zinc-blende SiGe (space group F-43m), Mn on Si's site, an ordered alloy, charge +1, spin 1, about Td symmetry, nucleus: Si with 4 Ge at 2.40 Å, 6.8 Å from the atom with the most spin, mean of 12 alike by r2SCAN on HSE06 geometries (remark: may be spin-contaminated; the isotropic part lacks core polarization) -> ²⁹Si isotropic hyperfine coupling constant -0.80 MHz, ²⁹Si anisotropic HFCC A_aniso (A∥ = A_iso + 2A_aniso) 0.17 MHz
isolated slab with 6 metal-atom layers built from bulk antipolar Pbca Hf0.5Zr0.5O2 in the (100) orientation, indexed using lattice parameters 10.0, 5.2 and 5.1 Å, alternating planes of hafnium and zirconium, uptake of 3 H2O per 27 Å² cell on each face by LDA on r2SCAN+rVV10 geometries (remark: the same calculation in r2SCAN+rVV10 missed its lab check; the bare film is only metastable) -> total-energy change on adsorption per H2O added to the pristine slab (negative if stabilizing) -1.695 eV
gaseous SI2, name: sulfur diiodide by binary-encounter-Bethe (BEB) theory on G0W0 levels//ωB97X-D3(BJ) (remark: not checked against measurements) -> electron energy at the ionization cross section maximum 54 eV
titanium diboride (TiB2) (space group No. 191), vacancy-mediated migration of Mg, substituting for Ti, as a complex with a vacant Ti site by PBEsol on r2SCAN geometries (remark: not checked against measurements; may not be converged with the cell's size) -> solute–vacancy binding energy (positive = attractive) -0.22 eV
platinum dialuminide (PtAl2) (space group No. 225), freestanding 1.46-nm-diameter nanowire oriented along the [110] direction, modeled as a periodic Al27Pt14 cell of 41 atoms by RPBE on rescaled r2SCAN geometries -> density of states at the Fermi level 0.299 states/(eV atom)
rhombohedral BTO, Ag(Ti) by HSE06 -> dNN(Ag–O) at q = +1 1.99 Å, off-center displacement of Ag (charge state +1) 0.19 Å, dNN(Ag–O) at q = -1 2.12 Å, off-center displacement of Ag (charge state -1) 0.15 Å, dNN(Ag–O) at q = -2 2.14 Å, off-center displacement of Ag (charge state -2) 0.13 Å
amorphous InGaZnO_x (In/Ga/Zn molar ratio 2/1/3), O atom (bonded to 2 In and 2 Zn; 3.96 Å from the defect) at interstitial H (charge +1; as a hydroxyl; nearest metals Zn at 2.2 Å, Zn at 2.4 Å, Zn at 2.4 Å, Zn at 2.5 Å and Zn at 3.2 Å) by LAK on r2SCAN geometries (remark: such values missed their lab check; a learned potential made the glass; includes a lasting rearrangement of the glass) -> electric quadrupole coupling constant C_Q of the O-17 nucleus 2.68 MHz
Ru2Al3 (space group No. 139), migration of the He interstitial, maximum over directions in the (001) plane, p(He) = 1 bar, assuming infinite dilution and no compound formation by PBEsol + harmonic transition-state theory on rescaled r2SCAN geometries and vibrations (remark: not checked against measurements; reaching this path from the most stable site may cost more) -> log10 permeability in atoms/(m·s) at 100 °C -44.8, log10 permeability in atoms/(m·s) at 400 °C -17.7, log10 permeability in atoms/(m·s) at 800 °C -5.1